Crystal; Symmetry; Case; Theory; Volume [Å³ per atom]
IrNiCu2; C2/m; -2% biaxial strain in the (100) plane; r2SCAN; 11.7